Simulation summary

formula & space group & system & theory & remark & result \\
\hline
Ag$_7$MnTiV$_7$O$_8$F$_{32}$ & P1, #1 & - & HSE06 & - & calculated E$_g$ 2.49 eV \\
NaLa$_2$SbO$_6$ & P2$_1$/c, #14 & (011)-oriented surface, another cut of the same face & r2SCAN & perhaps lowered by a distortion & surface energy per unit area 1.27 J/m² \\
Hf$_{12}$Re$_5$Os$_4$Ag$_5$ & Cmmm, #65 & (100)-oriented surface & BEEF-vdW, on RPBE's structures & - & BEEF-vdW adsorption energy of CO -0.21 eV \\
Li$_2$Sc$_2$Hf$_3$N$_6$ & R-3m, #166 & - & r2SCAN & - & bulk elastic modulus 195 GPa \\
AlTi36N40 & P4mm & - & r2SCAN & - & net magnetization 0.00 μB per atom \\
SrAg$_{35}$ & P-6m2, #187 & (10-10)-oriented surface & r2SCAN & - & surface energy per unit area 0.80 J/m² \\
Na2BN & Imm2 & - & r2SCAN & - & ρ 1.61 g/cc; energy of cohesion 3.63 eV atom⁻¹ \\
antiperovskite Ca$_3$SnO & Pm-3m, #221 & elements: metals & r2SCAN & - & minimum swap energy ΔE$_{swap}$ over pairs of unlike atoms 7.25 eV \\